DFT results

As measured, Zn2TiO4 (P4322) has a formation enthalpy of -1649.8 kJ/mol (tetragonal, 298 K). According to BEEF-vdW, the zinc titanium oxide Zn2TiO4 (space group P4_322) (remark: doubtful: it includes the strain energy of another functional's geometry) has an energy of formation of -2.14 eV per atom. According to DFT (PBEsol), the magnesium nickel phosphide MgNiP (space group P4/nmm) has an energy of formation of -0.65 eV per atom. According to HSE06 hybrid DFT, Ag2 Ba1 Sb2 Se6 Sr1 (space group Pm) has an energy of formation of -0.88 eV per atom. As measured, Na3P (P63/mmc) has a formation enthalpy of -32 kcal/mol, or -0.347 eV/atom (Na3As type). At the DFT-LDA level, Na3As-type Na3P shows an energy of formation of -0.38 eV per atom. At the rev-vdW-DF2 level, As1 Mg2 Sb1 Se6 (space group R3) shows an energy of formation of -0.49 eV per atom. In the lab, Zr2Si (I4/mcm) shows a formation enthalpy of -210 kJ/mol (298 K). At the PET-MAD-S 1.6 (machine-learned potential) level, Zr2Si (space group P-62m) shows an energy of formation of -0.77 eV per atom. At the AM05 level, the lanthanum yttrium phosphide LaY5P6 (space group C2/m) (remark: doubtful: it includes the strain energy of another functional's geometry) shows an energy of formation of -1.60 eV per atom. At the HSE06 hybrid DFT level, the vanadium iridium telluride V2IrTe6 (space group C2/m) (remark: doubtful: it includes the strain energy of another functional's geometry) shows an energy of formation of -0.48 eV per atom. At the MACE-MPA-0 (machine-learned potential) level, As3 In4 P1 (space group R-3m) shows an energy of formation of -0.03 eV per atom. At the MS1 level, Ba2ThAg2Se5 (space group C2/m) (remark: doubtful: it includes the strain energy of another functional's geometry) shows an energy of formation of -1.49 eV per atom. At the r2SCAN+D3(BJ)+SOC level, the zirconium titanium niobium nitride ZrTiNbN3 (space group C2/c) (remark: doubtful: it includes the strain energy of another functional's geometry) shows an energy of formation of -1.72 eV per atom. According to MACE-MPA-0 (machine-learned potential), Zr8CrFe2Pt (space group C222) has an energy of formation of -0.20 eV per atom. At the DFT-LDA level, LiCu2AgZrSe4 (space group P-42m) (remark: doubtful: it includes the strain energy of another functional's geometry) shows an energy of formation of -0.68 eV per atom. According to r2SCAN meta-GGA, Ga2 In2 S1 Te3 (space group Fmm2) has an energy of formation of -0.42 eV per atom. According to vdW-DF2, Ca4SnGeTe6 (space group C2/m) has an energy of formation of -1.22 eV per atom. According to r2SCAN+D3(BJ), the titanium selenide TiSe2 (space group R-3m) has an energy of formation of -1.29 eV per atom. At the r2SCAN meta-GGA level, intermetallic Rh21NiPt2 (space group Immm) shows an energy of formation of 0.00 eV per atom. According to PET-MAD-S 1.6 (machine-learned potential), At1 Ba1 Bi1 Sr1 (space group R3m) has an energy of formation of -1.48 eV per atom. At the PET-OMat-S (machine-learned potential) level, the indium copper bismuth antimonide In4Cu4Bi3Sb (space group P-43m) shows an energy of formation of 0.07 eV per atom. According to PET-OMat-S+D3(BJ) (machine-learned potential), Se5 Te1 W3 (space group Cm) has an energy of formation of -0.46 eV per atom. At the r2SCAN+SOC level, intermetallic Zr3Au (space group P4/mmm) shows an energy of formation of -0.35 eV per atom. According to DFT (PBEsol), Co4 Ni4 Ti3 Zn4 Zr1 (space group I222) has an energy of formation of -0.37 eV per atom. According to DFT (PBEsol), Ca1 Cs1 I1 O6 Sr1 (space group R3) (remark: doubtful: two programs disagree under PBEsol) has an energy of formation of -1.84 eV per atom. According to rev-vdW-DF2, Re1 Se1 Te1 (space group P-1) (remark: doubtful: it includes the strain energy of another functional's geometry) has an energy of formation of -0.12 eV per atom.